{"compound": "BiSbO₄", "space_group": "Cmmm, No. 65", "method": "LDA", "mean electron effective mass [m_e]": 0.37}
{"compound": "SnS₂", "space_group": "Fd3̄m, No. 227", "system": "+1% [110] uniaxial strain", "method": "r²SCAN", "energy relative to the unstrained cell [meV/atom]": 0.547, "uniaxial stress, positive in tension [GPa]": 0.735}
{"compound": "In₂Ga₂P₃As", "space_group": "R3m, No. 160", "system": "+1% [0001] uniaxial strain", "method": "r²SCAN", "lattice constant a [Å]": 4.038, "lattice constant c [Å]": 40.33, "density [g/cm³]": 4.697, "mean distance to the nearest neighbour [Å]": 2.461, "shortest distance from Ga to its first shell of neighbours [Å]": 2.379, "longest distance from Ga to its first shell of neighbours [Å]": 2.454}
{"compound": "Li₂MgMnPd₄", "space_group": "R3̄m, No. 166", "method": "PET-OMat-S (machine-learned potential)", "shear modulus (Hill average) [GPa]": 34.56, "Young's modulus (Hill average) [GPa]": 92.19, "elastic constant C11 [GPa]": 152.6, "elastic constant C12 [GPa]": 69.22, "elastic constant C13 [GPa]": 56.07, "elastic constant C33 [GPa]": 163.6}
{"compound": "Zr2N2ClBr", "space_group": "Pmm2", "method": "PBE", "computed band gap [eV]": 1.8}
{"compound": "1T-WS2", "space_group": "P-3m1", "system": "at 1 GPa", "method": "GFN1-xTB (tight binding)", "computed band gap [eV]": 0.0, "observed": "WS2 (P63/mmc): band gap 1.3 eV (single crystal, p-type)"}
{"compound": "VNbC₂", "space_group": "Imma, No. 74", "method": "PET-OMat-S (machine-learned potential)", "shear modulus (Hill average) [GPa]": 174.9, "Young's modulus (Hill average) [GPa]": 435.2, "highest zone-centre vibration of the computed cell [cm⁻¹]": 786.3, "energy relative to the R-3m order [meV/atom]": 15.55, "Poisson's ratio (Hill average)": 0.244, "longitudinal speed of sound in a polycrystal [km/s]": 8.746}
{"compound": "1T-HfS₂", "space_group": "P3̄m1, No. 164", "system": "-3.6% biaxial strain in (0001), no Poisson relaxation", "method": "PBE+D3(BJ)", "energy relative to the unstrained cell [meV/atom]": 33.31, "mean in-plane stress, positive in tension [GPa]": -7.263}